Simulation summary

At the PET-OMAD-S+D3(BJ) (machine-learned potential) level, arsenic triselenide (C2/m) (-2% uniaxial strain along [010]) shows an E_strained − E_unstrained of 1.565 meV per atom and a uniaxial stress (tension positive) of -1.148 GPa. In the lab, Na (Im-3m) shows a C44 of 4.2 GPa (300 K) and a Poisson's ratio of 0.315. At the LDA level, body-centered cubic sodium shows a C44 of 7.82 GPa and a Poisson's ratio (Voigt–Reuss–Hill average) of 0.312. According to WC, PdCoPt4 (Pmmm) has an electronic density of states near the Fermi level (within about 0.2 eV) of 1.396 states/eV per atom, a spin polarisation in the vicinity of the Fermi level of -19.46 % and a highest spin magnetic moment among all atomic sites of 2.049 μ_B. According to r²SCAN, Ba2Mg4GaSn3 (P-4m2) (+0.5% uniaxial strain along [001]) has an a-axis length of 4.818 Å, a c lattice constant of 12.25 Å, a D_calc of 4.657 g/cc, an average nearest-neighbor distance of 3.045 Å, a smallest first-neighbour distance of gallium of 2.883 Å and a d_max from Ga to its first coordination shell of 2.883 Å. According to r²SCAN, RuCu4Al2 (I4mm) has an atomic volume of 12.9 A^3/atom. According to PBEsol, NiGeO3 (R32) has a bulk modulus K of 217 GPa. According to optB88-vdW+U, Na2ZnSiTe4 (I-4) has an atomic volume of 32.7 A^3/atom. At the r2SCAN+D3(BJ) level, C16H11BrO (P1) shows an atomic volume of 10.2 A^3/atom. According to PET-OMat-S (machine-learned potential), Mo5Ga2C3 (R-3m) (remark: without LO-TO splitting) has a highest optical phonon frequency at Γ of 600 1/cm. At the r²SCAN level, Sc4ZrNi5 (P4/mmm) (+1.5% shear strain between [001] and [100]) shows an electronic density of states near the Fermi level (within about 0.2 eV) of 0.749 states/eV per atom, an E_strained − E_unstrained of 0.580 meV per atom and a shear stress τ of 0.769 GPa. According to PBEsol, Ni2W2Si3Ge (P4mm) (+3% shear strain between [100] and [001]) has an electronic density of states near the Fermi level (within about 0.2 eV) of 0.743 states/eV per atom, an E_strained − E_unstrained of 1.476 meV per atom and a shear stress τ of 1.228 GPa. According to HSE06, C14H14I6Sn (Cc) has a theoretical Eg^dir of 1.652 eV.